ensemble Monte Carlo (on r2SCAN's valleys corrected by HSE06) gives K2GeAs2 (Ibam) (remark: with couplings borrowed from higher states) a MC-simulated electron mobility μn along the applied field of 11 cm2/V·s, an ensemble-averaged electron energy at a field strength of 100 kV/cm of 0.0415 eV, an electron ⟨v⟩ over the first 50 nm travelled at F = 100 kV/cm of 0.10 10⁷ cm/s and an electron drift velocity vd at E = 100 kV/cm of 0.10 10⁷ cm/s.